[MS2] BAl3P2As2 [#25] (remark: doubtful): effective mass of electrons = 0.33 m0
[r²SCAN] delafossite CuAlO2 [#166], +0.8% biaxial strain in the (0001) plane: effective mass of electrons = 0.72 m0
[AM05] ordered KSn0.5Ge0.5Cl3 [#6] (remark: doubtful): effective mass of electrons = 2.22 m0
[GGA-PBEsol] InAlCdO4 [R3m]: effective mass of electrons = 0.22 m0
[WC] ordered Ba0.5Ca0.5F2 [#123], +3% biaxial strain in the (001) plane: effective mass of electrons = 0.59 m0
[LDA] Al3P2As [#156]: effective mass of electrons = 0.32 m0
[LDA] ordered Ge0.5Sn0.5Se2, sheet, +0.8% biaxial strain in its plane (remark: doubtful: the gap is so narrow that the bands may be inverted): effective mass of electrons = 0.40 m0
[WC] MgZn5O6 [#164]: effective mass of electrons = 0.22 m0
[LDA] MgHfO3 [#8], on the lattice of CdHfO3: effective mass of electrons = 0.41 m0
[GGA-PBE] ordered Pb3WO5Br1.5Cl0.5 [#38], +2% uniaxial strain along [001], other dimensions held (remark: doubtful): effective mass of electrons = 1.63 m0
[GGA-PBE] B4AlSbAs4 [#8], +4.5% shear strain between [010] and [001] (remark: doubtful): effective mass of electrons = 0.40 m0
[WC] Cd2MgS3 [#156]: effective mass of electrons = 0.16 m0
[WC] CsO [#71]: effective mass of electrons = 0.56 m0
[GGA-PBEsol] LiBiSn2O6 [#146], at 6 GPa: effective mass of electrons = 0.88 m0
[GLLB-SC] ordered Cd0.5Mg0.5Te [#156], +1.6% biaxial strain in the (0001) plane: effective mass of electrons = 0.14 m0
[GGA-PBEsol] LaBiIn2O6 [#164]: effective mass of electrons = 0.58 m0